Simulation summary

Within rev-vdW-DF2, the reaction Ir(EtCp)(chd)* + O* → Ir(chd)* + cyclo[C(CH2CH3)(O)CHCHCHCH]* on Ir(100) (chd: 1,3-cyclohexadiene) (remark: this method missed its lab check; an adsorbed state has a lower form, perhaps behind a barrier; DFT didn't follow the whole path) is found to have an activation barrier from the separately adsorbed reactants of 0.35 eV.